fluorinated m-HfO2(-111) at a coverage of 18.3 F atoms nm⁻², surface Hf atom (bonded to 3 O and 4 F, and to F of the adsorbate; 2.1 Å below the adsorbate-free surface's top heavy atom) beside intact adsorbed HF, surface concentration Γ = 0.76 nm⁻² / HSE06 ΔSCF on r2SCAN+rVV10 geometries (remark: its lab check passed, but had no case like this; the surface is metastable, as it has a lower form; its calibration, in a metal, may not carry over; a bond of the surface opens; less sure for a transition metal in a compound) / binding energy Eb of the hafnium 4f7/2 level with respect to the vacuum level of the surface without adsorbates (calibrated to one measured line) 25.04 eV